Simulation summary

Y$_3$ZrN$_4$ (Cmmm, No. 65) was studied in r²SCAN, where its ε$_2$^inter(3 eV) equals 3.9 and its ε$_2$^inter(5 eV) equals 3.6.
Within r²SCAN, Sc$_2$IrPtIn$_4$ (Amm2, No. 38) is found to have an ε$_2$^inter(0.5 eV) of 42, an ε$_2$^inter(0.75 eV) of 30, an ε$_2$^inter(1 eV) of 25, an ε$_2$^inter(1.25 eV) of 21, an ε$_2$^inter(1.5 eV) of 24 and an ε$_2$^inter(2 eV) of 24.
Ag$_2$Au$_5$Zn$_2$In (P4/mbm, No. 127) was studied in r²SCAN, where its ε$_2$^inter(0.5 eV) equals 69, its ε$_2$^inter(0.75 eV) equals 54, its ε$_2$^inter(1 eV) equals 53, its ε$_2$^inter(1.25 eV) equals 38, its ε$_2$^inter(1.5 eV) equals 25 and its ε$_2$^inter(2 eV) equals 13.
ordered ScSe$_{0.75}$S$_{0.25}$ (Cmmm, No. 65) was studied in r²SCAN, where its ε$_2$^inter(0.5 eV) equals 15, its ε$_2$^inter(0.75 eV) equals 36, its ε$_2$^inter(1 eV) equals 31, its ε$_2$^inter(1.25 eV) equals 17, its ε$_2$^inter(1.5 eV) equals 11 and its ε$_2$^inter(2 eV) equals 5.4.
Ca$_2$Ni$_3$ (Cmce, No. 64) was studied in r²SCAN, where its ε$_2$^inter(3 eV) equals 10 and its ε$_2$^inter(5 eV) equals 4.9.
CdBi$_2$ (I4/mmm, No. 139) was studied in r2SCAN+rVV10, where its ε$_2$^inter(3 eV) equals 12 and its ε$_2$^inter(5 eV) equals 3.1.
Ta$_3$Sn (Pm$\bar{3}$n, No. 223) was studied in r²SCAN, where its ε$_2$^inter(3 eV) equals 16 and its ε$_2$^inter(5 eV) equals 12.
Within r²SCAN, LaTh$_3$N$_4$ (Cmmm, No. 65) is found to have an ε$_2$^inter(0.5 eV) of 46, an ε$_2$^inter(0.75 eV) of 9.7, an ε$_2$^inter(1 eV) of 3.2, an ε$_2$^inter(1.25 eV) of 1.4, an ε$_2$^inter(1.5 eV) of 0.72 and an ε$_2$^inter(2 eV) of 1.3.
Ir4ZnAl3 (R-3m) was studied in r²SCAN, where its ε$_2$^inter(0.5 eV) equals 21, its ε$_2$^inter(0.75 eV) equals 17, its ε$_2$^inter(1 eV) equals 13, its ε$_2$^inter(1.25 eV) equals 13, its ε$_2$^inter(1.5 eV) equals 15 and its ε$_2$^inter(2 eV) equals 14.
La2MgRh2 (P4/mbm) was studied in r²SCAN, where its ε$_2$^inter(0.5 eV) equals 67, its ε$_2$^inter(0.75 eV) equals 41, its ε$_2$^inter(1 eV) equals 40, its ε$_2$^inter(1.25 eV) equals 34, its ε$_2$^inter(1.5 eV) equals 34 and its ε$_2$^inter(2 eV) equals 22.
Within r²SCAN, ZrCuGa$_2$ (P4/mmm, No. 123) is found to have an ε$_2$^inter(0.5 eV) of 23, an ε$_2$^inter(0.75 eV) of 22, an ε$_2$^inter(1 eV) of 22, an ε$_2$^inter(1.25 eV) of 20, an ε$_2$^inter(1.5 eV) of 17 and an ε$_2$^inter(2 eV) of 15.
Ta$_6$W$_5$Al (Immm, No. 71) was studied in r²SCAN, where its ε$_2$^inter(0.5 eV) equals 73, its ε$_2$^inter(0.75 eV) equals 50, its ε$_2$^inter(1 eV) equals 38, its ε$_2$^inter(1.25 eV) equals 37, its ε$_2$^inter(1.5 eV) equals 34 and its ε$_2$^inter(2 eV) equals 26.
ordered Hf$_{0.5}$Ti$_{0.5}$Bi$_2$ (I422, No. 97) was studied in r2SCAN+rVV10, where its ε$_2$^inter(3 eV) equals 25 and its ε$_2$^inter(5 eV) equals 9.5.
V$_2$NiRh$_3$ (Cmmm, No. 65) was studied in r²SCAN, where its ε$_2$^inter(3 eV) equals 25 and its ε$_2$^inter(5 eV) equals 7.5.
Within r2SCAN+rVV10, WMo$_2$Te$_4$S$_2$ (P3m1, No. 156) is found to have an ε$_2$^inter(3 eV) of 14 and an ε$_2$^inter(5 eV) of 14.
Within r²SCAN, Ca$_5$Ge$_4$ (C2/m, No. 12) is found to have an ε$_2$^inter(3 eV) of 15 and an ε$_2$^inter(5 eV) of 5.9.